Calculated properties

We ran r2SCAN+rVV10 with HSE06 band edges on the KCuO2 (110)/CuInS2 (101) heterojunction and found that its ΔE_v (KCuO2 relative to CuInS2) is -1.64 eV and its ΔE_c (KCuO2 relative to CuInS2) is 0.113 eV. We ran r²SCAN on Sr2Hf7O16 (space group #148) and found that its B_0 is 197 GPa. We ran r2SCAN+rVV10 on monolayer phosphorene on Au(110) and found that its unrelaxed interfacial cleavage energy is 1.16 J m⁻², its interfacial separation d_int is 2.40 Å, its contact work function is 5.05 eV and its ΔE_vac on adding the sheet is -0.477 eV. When a LuN (100)/Si (100) junction is calculated with r2SCAN+rVV10, the W_sep is 1.40 J m⁻², the minimum distance across the interface d_min is 1.83 Å and the interface dipole potential step ΔV is -1.93 eV. When a Ni3Si (100)/monoclinic HfO2 (10-1) junction is calculated with r2SCAN+rVV10 (remark: this method failed a lab check: work of separation), the W_sep is 1.79 J m⁻². We ran r2SCAN+rVV10 on a RuO2 (100)/HfW2 (110) junction and found that its W_sep is 5.84 J m⁻², its minimum distance across the interface d_min is 1.93 Å and its CPD is 2.09 eV. We ran r2SCAN+rVV10 on a WN (10-10)/Co2FeSi (100) junction and found that its W_sep is 3.41 J m⁻², its minimum distance across the interface d_min is 2.05 Å and its CPD is 0.761 eV. When In0.1875Ga0.8125As/GaAs on GaAs(001) is calculated with HSE06+SOC, the ΔE_c (GaAs relative to In0.1875Ga0.8125As) is 0.193 eV, the ΔE_v (In0.1875Ga0.8125As relative to GaAs) is 0.0940 eV, the calculated E_g(In0.1875Ga0.8125As) is 1.02 eV and the calculated E_g(GaAs) is 1.30 eV. When a Cu2ZnSiS4 (010)/Bi2Se3O10 (110) junction is calculated with r2SCAN+rVV10, the W_sep is 0.231 J m⁻², the minimum distance across the interface d_min is 2.10 Å and the interface dipole potential step ΔV is 0.822 eV. When a NbAs2 (20-1)/CaMg2N2 (10-11) junction is calculated with r2SCAN+rVV10 (remark: this method failed a lab check: work of separation), the W_sep is 0.896 J m⁻². When Fm-3m LiCl(100) on Pm-3m BaZrO3(100) is calculated with r2SCAN+rVV10, the W_sep is 0.753 J m⁻², the minimum distance across the interface d_min is 1.86 Å and the interface dipole potential step ΔV is 2.81 eV. When Pm-3m LaCd(100) on Pnma NiGe(001) is calculated with r2SCAN+rVV10, the W_sep is 3.11 J m⁻², the minimum distance across the interface d_min is 2.84 Å and the CPD is -1.69 eV. We ran r2SCAN+rVV10 with HSE06 band edges on the Y3Al5O12 (110)/LaYO3 (100) heterojunction and found that its ΔE_v (Y3Al5O12 relative to LaYO3) is -0.557 eV and its ΔE_c (Y3Al5O12 relative to LaYO3) is -0.666 eV. When Sr3P2O8 (01-12) contacted by ThNi2 (10-11), fit 2 is calculated with r2SCAN+rVV10 with HSE06 band edges (remark: this method failed a lab check: a barrier's change between two metals on one substrate), the Schottky barrier to the conduction band is 2.54 eV and the Schottky barrier to the valence band is 4.99 eV. When Pbam PbZrO3(100) on Pm-3m Ca3BiN(110) is calculated with r2SCAN+rVV10, the W_sep is 1.99 J m⁻², the minimum distance across the interface d_min is 2.07 Å and the interface dipole potential step ΔV is 0.817 eV. We ran r2SCAN+rVV10 with HSE06 band edges on the ZnF2 (101)/Bi2O3 (010) heterojunction and found that its ΔE_v (ZnF2 relative to Bi2O3) is -3.01 eV and its ΔE_c (ZnF2 relative to Bi2O3) is 0.0858 eV. When a film of Ni (111) on rock salt-type SrO (110) is calculated with r2SCAN+rVV10, the equilibrium interface separation d_eq is 2.35 Å. We ran r2SCAN+rVV10 on a SrAl4O7 (110)/MgSe (100) junction and found that its W_sep is 1.42 J m⁻², its minimum distance across the interface d_min is 1.93 Å and its interface dipole potential step ΔV is -0.894 eV. We ran r2SCAN+rVV10 with HSE06 band edges on the tetragonal GeO2 (100)/SnS (100) heterojunction and found that its ΔE_v (GeO2 relative to SnS) is -3.55 eV and its ΔE_c (GeO2 relative to SnS) is -1.03 eV. When a TaGe2 (10-10)/ScF3 (110) junction is calculated with r2SCAN+rVV10, the minimum distance across the interface d_min is 2.09 Å and the interface dipole potential step ΔV is -1.98 eV. When the CoSi/InP (001) metal-semiconductor junction is calculated with r2SCAN with HSE06 band edges (remark: this method failed a lab check: a barrier's change between two contacts on one III–V crystal; this method failed a lab check: a barrier's change between two nitrides or other such compounds on Si or Ge), the Schottky barrier to the conduction band is 0.346 eV and the Schottky barrier to the valence band is 0.990 eV. We ran r2SCAN+rVV10 on Imm2 Cu2GeTe3(010) on F-43m AlAs(100) and found that its minimum distance across the interface d_min is 2.35 Å and its interface dipole potential step ΔV is -1.02 eV. We ran r²SCAN on ScZr3Sb2 (space group I4mm) and found that its shear modulus is 41 GPa and its modulus of elasticity is 109 GPa. When Pnma GeS(001) on I-42d SiO2(001), fit 2 is calculated with r2SCAN+rVV10 with HSE06 band edges, the ΔE_v (GeS relative to SiO2) is 4.77 eV and the ΔE_c (GeS relative to SiO2) is -1.37 eV.